First-principles data

At the DFT (r2SCAN) level, a (1 2 1)-oriented surface of Nb<sub>4</sub>Ta (I4/m, #87) (outermost layer Nb4Ta, subsurface Nb4Ta) shows a WF of 4.62 eV.

According to DFT (r2SCAN), a (0 0 1)-oriented surface of Sn<sub>2</sub>Rh (Cmce, #64) (outermost layer a half-occupied layer of Sn, subsurface Sn) has a WF of 4.49 eV.

At the DFT (r2SCAN) level, the (111) surface of MgRhCuAu (Pmmm) (ending in MgRhCuAu over MgRhCuAu) shows a WF of 4.43 eV.

According to DFT (r2SCAN), a (0 1 0)-oriented surface of MoW<sub>5</sub> (Cmmm, #65) (outermost layer 2 W, subsurface 2 W) has a WF of 4.87 eV.

According to DFT (r2SCAN), a (1 1 0)-oriented surface of Ti<sub>5</sub>La<sub>5</sub>O<sub>17</sub> (Pnnm, #58) (outermost layer a half-occupied layer of O, subsurface a half-occupied layer of O, Ti<sub>2</sub>O<sub>3</sub> (out of Ti<sub>2</sub>O<sub>4</sub>), O, 2 La and Ti<sub>2</sub>O<sub>4</sub>) has a WF of 3.24 eV.

According to DFT (r2SCAN), a (0 1 1)-oriented surface of TiHf<sub>3</sub>N<sub>2</sub> (Amm2, #38) (outermost layer a half-occupied layer of N, subsurface Hf) has a WF of 4.23 eV.

According to DFT (r2SCAN), the (010) surface of Ca3Cu4Al2 (C2/m) (ending in Ca3Cu4Al2 over Ca3Cu4Al2) has a WF of 3.45 eV.

According to r2SCAN+rVV10, a (01-12)-oriented surface of Ga<sub>7</sub>Te<sub>10</sub> (R32, #155) (outermost layer 2 Ga, subsurface Te) has a WF of 4.13 eV.

At the DFT (r2SCAN) level, a (1 0 0)-oriented surface of Au<sub>4</sub>HfY (P4/mmm, #123) (outermost layer a half-occupied layer of HfAu<sub>2</sub>, subsurface YAu<sub>2</sub>) shows a WF of 4.06 eV.

According to DFT (r2SCAN), a (01-12)-oriented surface of trinickel disulphide (R32, #155) (outermost layer a half-occupied layer of S, subsurface Ni) has a WF of 5.02 eV.

According to DFT (r2SCAN), the (01-12) surface of Mg5Ta3N8 (R-3m) (ending in Mg2Ta2N4 over Mg3TaN4) has a WF of 2.58 eV.

At the DFT (r2SCAN) level, a (0 0 1)-oriented surface of Ga<sub>5</sub>Ni (I4/mcm, #140) (outermost layer a half-occupied layer of Ga, subsurface 2 Ga) shows a WF of 4.76 eV.

At the DFT (r2SCAN) level, a (1 0 1)-oriented surface of ytterbium nickel borocarbide (I4/mmm, #139) (outermost layer Ni, subsurface B) shows a WF of 4.85 eV.

At the DFT (r2SCAN) level, a (0 1 1)-oriented surface of Nb<sub>4</sub>TaC<sub>5</sub> (Immm, #71) (outermost layer C, subsurface Ta) shows a WF of 4.57 eV.

At the DFT (r2SCAN) level, a (1 0 0)-oriented surface of Al<sub>3</sub>Ga<sub>4</sub>InBa<sub>2</sub> (P-4m2, #115) (outermost layer BaGa<sub>2</sub>Al<sub>2</sub>, subsurface BaInGa<sub>2</sub>Al) shows a WF of 3.50 eV.

At the DFT (r2SCAN) level, a (10-11)-oriented surface of scandium trialuminide (P6<sub>3</sub>/mmc, #194) (outermost layer Al, subsurface Sc) shows a WF of 4.06 eV.

According to DFT (r2SCAN), a (1 1 0)-oriented surface of W<sub>4</sub>TiB<sub>6</sub> (Cmmm, #65) (outermost layer W, subsurface B and B) has a WF of 4.60 eV.

According to DFT (r2SCAN), a (2 1 0)-oriented surface of MnWB (Pnma, #62) (outermost layer B, subsurface W) has a WF of 4.83 eV.

At the DFT (r2SCAN) level, a (1 1 0)-oriented surface of Al<sub>2</sub>Co<sub>3</sub>Fe (P4/mmm, #123) (outermost layer Al2Co3Fe, subsurface Al2Co3Fe) shows a WF of 4.91 eV.

At the DFT (r2SCAN) level, Ge2 Ho1 Rh2(101) surface (I4/mmm) (terminated by half a plane of Ho over Rh) shows a WF of 3.68 eV.

At the DFT (r2SCAN) level, the (10-11) surface of LaNi4B (P6/mmm) (ending in La over Ni) shows a WF of 2.71 eV.

According to DFT (r2SCAN), a (0 0 1)-oriented surface of Sc<sub>8</sub>Te<sub>3</sub> (C2/m, #12) (outermost layer a half-occupied layer of Te, subsurface Sc and ScTe) has a WF of 3.63 eV.

According to DFT (r2SCAN), a (1 0 1)-oriented surface of Pd<sub>2</sub>YbGe<sub>2</sub> (I4/mmm, #139) (outermost layer Pd, subsurface Ge) has a WF of 4.78 eV.

According to r2SCAN+rVV10, the (311) surface of AlNb4Te4Se4 (F-43m) (ending in TeSe (out of TeSe2) over Al) has a WF of 5.00 eV.